First-principles data

r2SCAN gives Ba on Zr's site in monoclinic ZrO2 in P21/c a unpaired electrons (charge +2) of 0.0, a unpaired electrons (charge +1) of 1, a unpaired electrons (charge -1) of 1, a unpaired electrons (charge -2) of 0.0 and a local moment on the Ba atom (charge +1, in its PAW sphere) of 0.02 μB.
optB88-vdW//rev-vdW-DF2 predicts that W((CH3)3CN)2(CH3NCH2)(N(CH3)2) adsorbed on Si-terminated tetragonal WSi2(112) (remark: the same calculation in rev-vdW-DF2 missed its lab check) has a formation energy (against W(s), CH4(g), NH3(g) and H2(g)) of 6.98 eV.
r²SCAN-D4//ωB97X-D3(BJ) predicts that gaseous HCN (name: hydrogen cyanide) has an adiabatic ionization energy of 13.37 eV.
r²SCAN on HSE06 geometries gives the Ge_Si-Ge_Si complex in α-quartz SiO2 in P3_221, No. 154 (charge -1, spin 1/2, about C1 symmetry, nucleus: O with 2 Ge at 1.72 to 1.92 Å, 1.92 Å from the atom with the most spin) (remark: this charge is never the stable one) a net spin on the atom (in its Voronoi cell) of 0.254 electrons.
HSE06 on r²SCAN geometries gives an In atom (neighbours O at 2.02, 2.05, 2.07 and 2.08 Å; H at 2.25 Å; nearest metal Zn at 2.88 Å; 2.25 Å from the defect) at interstitial H (charge 0; as H on metal; nearest metals In at 2.2 Å, Ga at 2.7 Å, Ga at 2.9 Å, Zn at 3.0 Å and Zn at 3.0 Å) in amorphous In-Ga-Zn oxide (In:Ga:Zn = 1:3:2) (remark: a learned potential made the glass; this form is never the stable one in HSE06) a net s spin on the atom (in its PAW sphere) of -0.012 electrons, a net p spin on the atom (in its PAW sphere) of -0.006 electrons and a net d spin on the atom (in its PAW sphere) of 0.014 electrons.
r²SCAN (VASP) gives carbon on an arsenic site at an antiphase domain boundary lying on (110) in cubic GaAs in F-43m, No. 216 (after sliding sideways from the ideal structure, charge -1, relative to its site in the bulk) (remark: not checked against measurements; the reference site may not be converged) a site energy (1.1 Å from the fault's middle, beside 1 As and 3 Ga) of 0.116 eV, a site energy (3.0 Å from the fault's middle, beside 4 Ga) of -0.073 eV, a site energy (5.0 Å from the fault's middle, beside 4 Ga) of 0.001 eV and a site energy (7.0 Å from the fault's middle, beside 4 Ga) of -0.058 eV.
detailed balance with unit sticking on optB88-vdW//rev-vdW-DF2 gives cyclo[CH2CH2CH2CH2CHCH]* on Ir(111) (remark: the same calculation in rev-vdW-DF2 missed its lab check on binding energies) a log10 of the desorption rate constant in s⁻¹ (200 °C) of 4.1, a log10 of the desorption rate constant in s⁻¹ (300 °C) of 6.5 and a log10 of the desorption rate constant in s⁻¹ (400 °C) of 8.1.
HISS predicts that one F atom replacing one O atom in amorphous In-Ga oxide (In:Ga atomic ratio 1:2) (at an O site originally bonded to Ga at 1.88 Å, Ga at 1.94 Å, Ga at 2.03 Å, Ga at 2.07 Å, Fermi level at the conduction band minimum, against ½F2 and ½O2) (remark: a learned potential made the glass; not checked against measurements; one site in one model) has a formation energy (charge +1) of 0.00 eV.
r²SCAN + one-dimensional multiphonon theory with HSE06 coupling predicts that the point defect F_C in 4H-SiC (on the quasi-cubic site of C, net spin 1 μB at charge +2 and 0 μB at charge +1) (remark: one charge is never the lowest (negative U); such values missed their lab check badly, and real capture can be far faster) has a direct multiphonon capture cross-section at 300 K (hole capture at charge +1) of 3.4e-18 cm².
optB88-vdW//r²SCAN+rVV10 gives the reaction Hf(NMe2)4 → C8H23HfN4* + H* (by C-H scission; Hf(NMe2)4 = tetrakis(dimethylamido)hafnium) at a full inhibitor layer of aniline (bound by aniline → C6H6N* + ½ H2; 1.9 per nm²), less one molecule per cell, on clean ruthenium (0001) surface (1.57 nm² cell) (remark: not checked against measurements) a transition-state energy (relative to the separated reactants) of -1.80 eV, an activation barrier (from the adsorbed state) of 0.55 eV, a shift of the transition-state energy by the inhibitor (inhibited less uninhibited surface, each at its best site) of 0.93 eV and a reaction energy (from the separated reactants to the adsorbed products) of -2.77 eV.
r²SCAN+rVV10 predicts that tetragonal (P42/nmc) ZrO2:Mg with Mg at a cation-site fraction of 3.12% and compensating V_O at an O-site fraction of 1.56% (clamped to the polar phase's (111) plane at +3% biaxial strain, in its own lowest orientation, one quasi-random Zr31MgO63 cell) (remark: not checked against measurements; the tetragonal cell is distorted, and is tetragonal only on average) has a mean optical permittivity of 4.94.
transition-state theory with Eckart tunneling on r²SCAN-D4//ωB97X-D3(BJ) gives the gas-phase reaction Ru(chd)(CO)2 + Si(OH)(OSiH3)3 → RuH(OSi(OSiH3)3)(chd)(CO)2 (second reactant: a molecular model of a lone silanol; surface modeled: silica; chd: 1,3-cyclohexadiene) (remark: not checked against measurements; part of the path wasn't followed, so the barrier may be higher) a log10 of the rate constant in cm³ molecule⁻¹ s⁻¹ (100 °C, high-pressure limit) of -25.2, a log10 of the rate constant in cm³ molecule⁻¹ s⁻¹ (200 °C, high-pressure limit) of -23.7, a log10 of the rate constant in cm³ molecule⁻¹ s⁻¹ (300 °C, high-pressure limit) of -22.7 and a log10 of the rate constant in cm³ molecule⁻¹ s⁻¹ (400 °C, high-pressure limit) of -21.9.